crystal; space group; system; functional; result
perovskite VMnO3; Pnma; (010) slab, top layer O, then V and, on the other side, top layer MnO, then O; DFT-r2SCAN; "average surface energy 1.01 J/m^2; isotropic part of the mean tensile surface stress 0.0 N/m"
Sc3Mg2 intermetallic; P4/mmm; (100) slab, top layer 3 Mg (out of ScMg4), then 5 Sc and, on the other side, top layer ScMg (out of ScMg4), then 5 Sc; DFT-r2SCAN; "average surface energy 1.20 J/m^2; isotropic part of the mean tensile surface stress 1.4 N/m"
Zr9S2; I41/amd; (001) surface, ending in half a plane of Zr over 4 S and, on the other side, ending in half a plane of Zr over 2 Zr and 2 Zr; DFT-r2SCAN; "average surface energy 1.53 J/m^2; isotropic part of the mean tensile surface stress 1.9 N/m"
stillwellite-type BaBAsO5; -; (21-30) slab, top layer O (out of BaAsO), then O, BaAs (out of Ba2BAs2O), O, O (out of BO2), O (out of BaAsO), O, BaBAs (out of Ba2BAs2O), BO (out of BO2), 2 O, O, O, O, O, BO (out of BO2) and BaAsO and, on the other side, top layer O (out of BO2), then O (out of BO2), BaAsO (out of Ba2BAs2O), O, O, BaAs (out of BaAsO), BO (out of BO2), O, O, O, 2 O, BO2, BaBAsO (out of Ba2BAs2O), O, O, BaAs (out of BaAsO) and BO2; DFT-r2SCAN; "average surface energy 0.61 J/m^2; occupied surface-state level above the bulk VBM 0.34 eV; isotropic part of the mean tensile surface stress 0.9 N/m"